Calculated properties

Na4Ag3Al10Si4 (I4/mmm)
functional: r²SCAN
magnetic moment: 0.00 μB/atom

Fe1 Mn1 Ni6 (P4/mmm, no. 123)
functional: r²SCAN
magnetic moment: 1.32 μB/atom

lead hexaselenohypodiphosphate (R$\bar{3}$, no. 148)
functional: r²SCAN
magnetic moment: 0.00 μB/atom

NaMgPdAgSb2 (R3m)
functional: r²SCAN+rVV10
magnetic moment: 0.00 μB/atom

zirconium carbosulfide MAX phase (P6$_{3}$/mmc, no. 194)
functional: PBEsol
magnetic moment: 0.00 μB/atom

Heusler YPd$_{2}$Sn
functional: r²SCAN
magnetic moment: 0.00 μB/atom

monoclinic tungsten dioxide
functional: r²SCAN+U
remark: the magnetic order is undecided
magnetic moment: 0.00 μB/atom

Nb5TcNi2B6 (Amm2)
functional: r²SCAN
magnetic moment: 0.00 μB/atom

Ca6 O12 Pd3 Sr1 (P2/c, no. 13)
functional: r²SCAN
magnetic moment: 0.00 μB/atom

Au1 Cu1 Hf2 Zr2 (P4/mmm, no. 123)
functional: r²SCAN
magnetic moment: 0.00 μB/atom

CsTl3Sn4TeS5 (P21)
functional: r²SCAN+rVV10
magnetic moment: 0.00 μB/atom

Al3 Au1 Cs4 Fe3 H18 (R3, no. 146)
functional: r²SCAN+rVV10
magnetic moment: 0.00 μB/atom

Cs1 Cu1 P1 Se2 Te1 (P2$_{1}$/c, no. 14)
functional: r²SCAN
magnetic moment: 0.00 μB/atom

Pb1 Se2 Sn1 (P2$_{1}$/c, no. 14)
functional: r²SCAN+rVV10
magnetic moment: 0.00 μB/atom

Li2 O3 Ta1 (Immm, no. 71)
functional: r²SCAN+rVV10
magnetic moment: 0.00 μB/atom

H1 S1 Sc1 (P$\bar{6}$m2, no. 187)
functional: r²SCAN
magnetic moment: 0.00 μB/atom

B2 Mo1 S4 (P$\bar{6}$m2, no. 187)
functional: r²SCAN+rVV10
magnetic moment: 0.00 μB/atom

Hf3Si2 (P4/mbm)
functional: r²SCAN
magnetic moment: 0.00 μB/atom

Ga1 In1 Mg1 O8 Zn4 (R3m, no. 160)
functional: r²SCAN
magnetic moment: 0.00 μB/atom

Cs1 Sm5 Te8 (C2/m, no. 12)
functional: r²SCAN+rVV10
remark: 4f moments left out
magnetic moment: 0.00 μB/atom

cesium iodate (R3m, no. 160)
functional: r²SCAN+rVV10
magnetic moment: 0.00 μB/atom

InSb2S4I (C2/m)
functional: r²SCAN+rVV10
magnetic moment: 0.00 μB/atom

Be3 Ge1 P2 S2 (P$\bar{4}$m2, no. 115)
functional: r²SCAN
magnetic moment: 0.00 μB/atom

Au1 Ho1 S2 (R$\bar{3}$m, no. 166)
functional: r²SCAN+rVV10
remark: 4f moments left out
magnetic moment: 0.00 μB/atom